Computed values

r2SCAN meta-GGA run on SrTa2O6 (Pnma) finished: free path beyond which half of the heat is carried at 300 K by the Boltzmann equation in r2SCAN = 17.9 nm, share of the heat-carrying phonons' scattering that is by four-phonon collisions at 300 K by the Boltzmann equation in r2SCAN = 5.5 %
r2SCAN+rVV10 run on guanajuatite (Bi2Se3) finished: free path beyond which half of the heat is carried at 300 K by the Boltzmann equation in r2SCAN = 14.9 nm, mean lattice thermal conductivity with one isotope of each element at 300 K by the Boltzmann equation in r2SCAN = 0.92 W/(m K), share of the heat-carrying phonons' scattering that is by four-phonon collisions at 300 K by the Boltzmann equation in r2SCAN = 7.7 %, lattice thermal conductivity in its best direction at 300 K by the Boltzmann equation in r2SCAN = 1.45 W/(m K)
r2SCAN meta-GGA run on PtHf3N (Cmcm, orthorhombic) finished: free path beyond which half of the heat is carried at 300 K by the Boltzmann equation in r2SCAN = 24.7 nm, share of the heat-carrying phonons' scattering that is by four-phonon collisions at 300 K by the Boltzmann equation in r2SCAN = 7.8 %
r2SCAN meta-GGA run on PbBe2GeSb4 (I-4, tetragonal) finished: free path beyond which half of the heat is carried at 300 K by the Boltzmann equation in r2SCAN = 278.5 nm, share of the heat-carrying phonons' scattering that is by four-phonon collisions at 300 K by the Boltzmann equation in r2SCAN = 8.8 %
r2SCAN+rVV10 run on SnCdAg2Te2Se2 (Fmm2, orthorhombic) finished: free path beyond which half of the heat is carried at 300 K by the Boltzmann equation in r2SCAN = 4.8 nm, share of the heat-carrying phonons' scattering that is by four-phonon collisions at 300 K by the Boltzmann equation in r2SCAN = 38.5 %
r2SCAN meta-GGA run on VBaTeO6 (P-31c, trigonal) finished: free path beyond which half of the heat is carried at 300 K by the Boltzmann equation in r2SCAN = 18.8 nm, share of the heat-carrying phonons' scattering that is by four-phonon collisions at 300 K by the Boltzmann equation in r2SCAN = 5.1 %
r2SCAN+rVV10 run on rhombohedral FeF3 (R-3c, rhombohedral) finished: free path beyond which half of the heat is carried at 300 K by the Boltzmann equation in r2SCAN = 15.9 nm, share of the heat-carrying phonons' scattering that is by four-phonon collisions at 300 K by the Boltzmann equation in r2SCAN = 10.0 %
r2SCAN+rVV10 run on SnIn2S (I-42d, tetragonal) finished: free path beyond which half of the heat is carried at 300 K by the Boltzmann equation in r2SCAN = 84.1 nm, share of the heat-carrying phonons' scattering that is by four-phonon collisions at 300 K by the Boltzmann equation in r2SCAN = 22.4 %
r2SCAN meta-GGA run on Gd2Si2O7 (P21/c, monoclinic) finished: free path beyond which half of the heat is carried at 300 K by the Boltzmann equation in r2SCAN = 21.7 nm, share of the heat-carrying phonons' scattering that is by four-phonon collisions at 300 K by the Boltzmann equation in r2SCAN = 6.7 %
r2SCAN meta-GGA run on In3CuSb2Te2 (P-4m2, tetragonal) finished: free path beyond which half of the heat is carried at 300 K by the Boltzmann equation in r2SCAN = 103.6 nm, share of the heat-carrying phonons' scattering that is by four-phonon collisions at 300 K by the Boltzmann equation in r2SCAN = 17.9 %
r2SCAN meta-GGA run on SmV2O9I (Pbcm, orthorhombic) finished: free path beyond which half of the heat is carried at 300 K by the Boltzmann equation in r2SCAN = 5.9 nm, share of the heat-carrying phonons' scattering that is by four-phonon collisions at 300 K by the Boltzmann equation in r2SCAN = 14.4 %
r2SCAN+rVV10 run on Ge3Te4 (R-3m, rhombohedral) finished: free path beyond which half of the heat is carried at 300 K by the Boltzmann equation in r2SCAN = 10.6 nm, share of the heat-carrying phonons' scattering that is by four-phonon collisions at 300 K by the Boltzmann equation in r2SCAN = 9.8 %
r2SCAN meta-GGA run on V2GdO4 (I41/amd, tetragonal) finished: free path beyond which half of the heat is carried at 300 K by the Boltzmann equation in r2SCAN = 31.6 nm, share of the heat-carrying phonons' scattering that is by four-phonon collisions at 300 K by the Boltzmann equation in r2SCAN = 7.6 %, share of the lattice thermal conductivity in r2SCAN at 300 K that is left in grains of 50 nm = 60.9 %
r2SCAN meta-GGA run on CrScMgS4 (Imma, orthorhombic) finished: free path beyond which half of the heat is carried at 300 K by the Boltzmann equation in r2SCAN = 135.3 nm, share of the heat-carrying phonons' scattering that is by four-phonon collisions in r2SCAN at 300 K = 5.6 %
r2SCAN meta-GGA run on Ta3O2 (Aem2, orthorhombic) finished: free path beyond which half of the heat is carried at 300 K by the Boltzmann equation in r2SCAN = 86.7 nm, share of the heat-carrying phonons' scattering that is by four-phonon collisions at 300 K by the Boltzmann equation in r2SCAN = 2.1 %
r2SCAN meta-GGA run on IrY2O6 (P21/c, monoclinic) finished: free path beyond which half of the heat is carried at 300 K by the Boltzmann equation in r2SCAN = 34.1 nm, share of the heat-carrying phonons' scattering that is by four-phonon collisions at 300 K by the Boltzmann equation in r2SCAN = 5.8 %
r2SCAN+rVV10 run on In2SbAs (I-42d, tetragonal) finished: free path beyond which half of the heat is carried at 300 K by the Boltzmann equation in r2SCAN = 411.0 nm, share of the heat-carrying phonons' scattering that is by four-phonon collisions at 300 K by the Boltzmann equation in r2SCAN = 18.8 %
r2SCAN meta-GGA run on Ga4BaO7 (Pnma, orthorhombic) finished: free path beyond which half of the heat is carried at 300 K by the Boltzmann equation in r2SCAN = 2.5 nm, share of the heat-carrying phonons' scattering that is by four-phonon collisions at 300 K by the Boltzmann equation in r2SCAN = 16.3 %
r2SCAN meta-GGA run on rutile-type PdF2 (P42/mnm, tetragonal) finished: free path beyond which half of the heat is carried at 300 K by the Boltzmann equation in r2SCAN = 24.8 nm, share of the heat-carrying phonons' scattering that is by four-phonon collisions at 300 K by the Boltzmann equation in r2SCAN = 13.3 %, rise in the lattice thermal conductivity in r2SCAN at 300 K with one isotope of each element = 1.14 %
r2SCAN meta-GGA run on Na2VO3 (Pnma) finished: free path beyond which half of the heat is carried at 300 K by the Boltzmann equation in r2SCAN = 4.0 nm, share of the heat-carrying phonons' scattering that is by four-phonon collisions at 300 K by the Boltzmann equation in r2SCAN = 13.8 %
r2SCAN meta-GGA run on Sr2MnSbO6 (I4/m) finished: free path beyond which half of the heat is carried at 300 K by the Boltzmann equation in r2SCAN = 18.3 nm, share of the heat-carrying phonons' scattering that is by four-phonon collisions at 300 K by the Boltzmann equation in r2SCAN = 10.5 %
r2SCAN meta-GGA run on HoMoN2 (Pnma) finished: free path beyond which half of the heat is carried at 300 K by the Boltzmann equation in r2SCAN = 75.4 nm, share of the heat-carrying phonons' scattering that is by four-phonon collisions at 300 K by the Boltzmann equation in r2SCAN = 2.6 %
r2SCAN+rVV10 run on BiY5P4 (R-3m, rhombohedral) finished: free path beyond which half of the heat is carried at 300 K by the Boltzmann equation in r2SCAN = 30.0 nm, share of the heat-carrying phonons' scattering that is by four-phonon collisions at 300 K by the Boltzmann equation in r2SCAN = 5.2 %
r2SCAN+rVV10 run on CuPS (Pnma, orthorhombic) finished: free path beyond which half of the heat is carried at 300 K by the Boltzmann equation in r2SCAN = 144.3 nm, share of the heat-carrying phonons' scattering that is by four-phonon collisions at 300 K by the Boltzmann equation in r2SCAN = 9.1 %